Simulation summary

Crystal, Symmetry, System, Functional, Compression modulus [GPa]
orthorhombic Sc3GaAlSb5, Imm2, -, PET-MAD-S 1.6 (machine-learned potential), 49
trigonal Sr2CN2H2, P-3m1, -, PET-OMat-S (machine-learned potential), 44
hexagonal MgTl2P2, P63/mmc, -, r2SCAN, 51
rhombohedral Mn4Be3S6Se, R3m, -, PET-OMat-S (machine-learned potential), 54
CaY3Zn8, R3m, -, PET-OMAD-S (machine-learned potential), 66
rhombohedral Ga5Al2As4Bi3, R3m, -, PET-OMAD-S (machine-learned potential), 50
orthorhombic ScGaGe, Cmcm, lattice fixed to that of ScSiGe, PET-OMat-S (machine-learned potential), 90
cubic LiNbFeSn, F-43m, -, PET-OMat-S (machine-learned potential), 139
SrLiSeF, P4/nmm, -, PET-MAD-S 1.6 (machine-learned potential), 45
tetragonal Zn4MnSe4Te, I-4, -, PBEsol, 60
cubic Ba2WGaO6, Fm-3m, -, PBEsol, 173
hexagonal LaSH, P-6m2, -, PET-OMAD-S (machine-learned potential), 64
Cd3CaO4, Cmmm, -, MACE-MPA-0 (machine-learned potential), 114
monoclinic Cd3Be3Se2Te4, Cm, -, MACE-MPA-0 (machine-learned potential), 51
rhombohedral MoAu3, R-3m, -, EAM (force field), 151
Pt2ZnSi2, C2/m, -, LDA, 170
NbAu2Co, P4/mmm, -, PBEsol, 197
orthorhombic Mo2RhNi, Pmmn, -, PBEsol, 280
trigonal In5AlSb3As3, P3m1, -, MACE-MPA-0 (machine-learned potential), 46
tetragonal Ti3Pt12Cu, P4/mmm, -, r2SCAN, 252
orthorhombic Sc2TiGe, Cmcm, lattice fixed to that of TiNb2Ge, r2SCAN, 144
Cu2MnSiS3Se, Cm, on the lattice of Cu2CdSiS3Se, MACE-MPA-0 (machine-learned potential), 54
cubic Sc6In2N, Fm-3m, -, PBEsol, 81
cubic Mg2Pd, Fm-3m, -, r2SCAN, 62
orthorhombic Sc6Co2Ru3, Immm, -, PBEsol, 124
CsCuAs, C2/m, -, PET-OMAD-S (machine-learned potential), 24
orthorhombic VSn2TaO8, Immm, -, MACE-MPA-0 (machine-learned potential), 179
rhombohedral MgTi3Ni4, R-3m, -, r2SCAN, 145
Mg2LaNbO6, C2/m, -, MACE-MPA-0 (machine-learned potential), 119
LaFeAl4, Pmma, -, PET-OMat-S (machine-learned potential), 84
Cs2KInF4, Cm, -, r2SCAN, 20
Pd2NiGa, P4/mmm, -, PET-OMat-S (machine-learned potential), 162